Computed values

## Na2LiPSe4 (space group I-4)
PET-OMAD-S+D3(BJ) (machine-learned potential) results
volume: 22.5 Å³ per atom

## MnFe2Ni4Ga (space group Amm2)
r2SCAN results
volume: 11.8 Å³ per atom